Na$_{2}$TlTaSe$_{4}$ (I$\bar{4}$2m); DD-r2SCANH; computed band gap: 3.03 eV
Zr2Ti3VC6 (P4/mmm); r2SCAN+SOC; volume: 11.0 Å³ per atom
In$_{2}$Ga$_{3}$P$_{3}$Bi$_{2}$ (R3m); HSE06; density of states within about 0.2 eV of the Fermi level: 0.091 states/eV per atom
Cs$_{2}$PbI$_{4}$ (C2/m); PBEsol; transverse speed of sound in a polycrystal: 1.188 km/s; elastic Debye temperature: 109.8 K
AuSn (Fm-3m); BEEF-vdW (remark: doubtful); density of states within about 0.4 eV of the Fermi level: 0.541 states/eV per atom
K$_{5}$LiO$_{2}$Po (P4/mmm); DD-RSH-CAM; computed band gap: 3.01 eV
In$_{2}$S$_{2}$Te (R3m); rVV10; density of states within about 0.2 eV of the Fermi level: 0.287 states/eV per atom
Ga4AlBAs6 (P3m1); PBEsol; bulk modulus: 75 GPa